Calculated properties

| formula | space group | case | measured | functional | calculated energy gap [eV] |
|---|---|---|---|---|---|
| GeSe | - | sheet, +1.5% biaxial strain in its plane | - | HSE06@PBE | 1.4 |
| alpha-GeTe | R3m, #160 | - | optical gap 0.8 eV (crystalline, approximate absorption edge, probably Burstein-shifted above the true gap) | LDA | 0.4 |
| monoclinic Na₂O₂Pb | C2/c, #15 | - | - | rSCAN | 2.2 |
| InS | - | nanosheet, +1.6% in-plane uniaxial strain perpendicular to the shortest lattice vector | - | HSE06+D3(BJ)-ATM | 2.7 |
| monoclinic Ba₂O₉SrTi₃ | Pm, #6 | +0.8% (001) biaxial strain | - | PBE | 2.1 |
| trigonal AlCMoTi | P-3m1, #164 | - | - | PBE | 0.0 |
| trigonal BrCd₂Cl₃ | P3m1, #156 | - | - | HSE06@PBE | 4.0 |
| In2GaAlN4 | Pm | -1% uniaxial strain along [001] | - | HSE06@PBE | 1.7 |